Crystal, Symmetry, Functional, Result
RuScBa2O6, Fm-3m, DFT-r2SCAN, mean onsite force constant of the barium atoms 113 N/m; mean onsite force constant of the scandium atoms 212 N/m; mean onsite force constant of the ruthenium atoms 538 N/m; mean onsite force constant of the oxygen atoms 167 N/m
Ta5AuS, F-43m, DFT-r2SCAN, mean onsite force constant of the tantalum atoms 218 N/m; mean onsite force constant of the gold atoms 175 N/m; mean onsite force constant of the sulfur atoms 175 N/m
C2H3K2O5P, P21/c, r²SCAN+rVV10, mean onsite force constant of the potassium atoms 45 N/m; mean onsite force constant of the hydrogen atoms 204 N/m; mean onsite force constant of the carbon atoms 801 N/m; mean onsite force constant of the phosphorus atoms 967 N/m; mean onsite force constant of the oxygen atoms 380 N/m
IrAgCl6, C2, r²SCAN+rVV10, mean onsite force constant of the silver atoms 101 N/m; mean onsite force constant of the iridium atoms 373 N/m; mean onsite force constant of the chlorine atoms 97 N/m
GaIn7P8, F-43m, r²SCAN+rVV10, mean onsite force constant of the indium atoms 149 N/m; mean onsite force constant of the gallium atoms 134 N/m; mean onsite force constant of the phosphorus atoms 172 N/m
MoVAlO6, P4_2nm, r²SCAN+U, mean onsite force constant of the aluminum atoms 267 N/m; mean onsite force constant of the vanadium atoms 316 N/m; mean onsite force constant of the molybdenum atoms 455 N/m; mean onsite force constant of the oxygen atoms 238 N/m
CrCs2F6, Fm-3m, r²SCAN+U, mean onsite force constant of the cesium atoms 32 N/m; mean onsite force constant of the chromium atoms 607 N/m; mean onsite force constant of the fluorine atoms 118 N/m
GaBiTeO6, P312, DFT-r2SCAN, mean onsite force constant of the bismuth atoms 140 N/m; mean onsite force constant of the gallium atoms 281 N/m; mean onsite force constant of the tellurium atoms 730 N/m; mean onsite force constant of the oxygen atoms 218 N/m
CuScS2, C2/m, DFT-r2SCAN, mean onsite force constant of the copper atoms 65 N/m; mean onsite force constant of the scandium atoms 125 N/m; mean onsite force constant of the sulfur atoms 136 N/m
Zn2SnSiAs4, I-4, DFT-r2SCAN, mean onsite force constant of the zinc atoms 101 N/m; mean onsite force constant of the tin atoms 175 N/m; mean onsite force constant of the silicon atoms 200 N/m; mean onsite force constant of the arsenic atoms 167 N/m
AlInSr2O5, Cmc2_1, DFT-r2SCAN, mean onsite force constant of the strontium atoms 131 N/m; mean onsite force constant of the indium atoms 271 N/m; mean onsite force constant of the aluminum atoms 380 N/m; mean onsite force constant of the oxygen atoms 178 N/m
MnLaBa2Se5, Cmc2_1, r²SCAN+rVV10, mean onsite force constant of the barium atoms 64 N/m; mean onsite force constant of the lanthanum atoms 108 N/m; mean onsite force constant of the manganese atoms 116 N/m; mean onsite force constant of the selenium atoms 73 N/m
SiTe, Cmc2_1, r²SCAN+rVV10, mean onsite force constant of the silicon atoms 193 N/m; mean onsite force constant of the tellurium atoms 111 N/m
marcasite FeTe2, Pnnm, DFT-r2SCAN, mean onsite force constant of the iron atoms 198 N/m; mean onsite force constant of the tellurium atoms 170 N/m
Nb3O7F, Cm, DFT-r2SCAN, mean onsite force constant of the niobium atoms 494 N/m; mean onsite force constant of the oxygen atoms 242 N/m; mean onsite force constant of the fluorine atoms 114 N/m
cubic Sm2O3, -, DFT-r2SCAN, mean onsite force constant of the samarium atoms 235 N/m; mean onsite force constant of the oxygen atoms 151 N/m